First-principles data

## FeCo$_2$Al$_3$ (I4/mmm)
r²SCAN results
calculated E$_g$: 0.0 eV

## Ca$_2$NiPdO$_6$ (R$\bar{3}$), R$\bar{3}$-ordered, unlike-pair fraction 100%
r²SCAN-L results
remark: doubtful: it includes the strain energy of another functional's geometry
energy difference ΔE with respect to the R3 ordered configuration: 1.842 meV/atom

## CrB-type vanadium monoboride, -4.5% [010] uniaxial strain
PET-OMAD-S (machine-learned potential) results
strain energy per atom: 34.54 meV/atom
uniaxial tensile stress (negative in compression): -29.38 GPa

## LaCuSe3 (R-3c)
r²SCAN results
calculated density: 6.481 g/cm³
mean nearest-neighbor separation: 2.627 Å
a-axis length: 7.364 Å
unit cell dimension c: 14.38 Å
⟨d$_{NN}$⟩ (Se site, 2-fold coordination): 2.528 Å

## SrRhO$_6$Cl (P312)
GGA-PBEsol results
hole effective mass (harmonic mean over directions): 1.660 mₑ

## La3Cu3Sb4 (I-43d), +1.5% biaxial strain in the (110) plane, other dimensions held
r²SCAN results
calculated E$_g$: 0.4 eV

## LaScO2Se (Cmcm)
HSE results
formation enthalpy: -3.2 eV/atom

## SrCaSn$_2$O$_6$ (P4/mmm), constrained to the BaCaSn$_2$O$_6$ lattice
evGW0@r²SCAN results
calculated E$_g$: 3.6 eV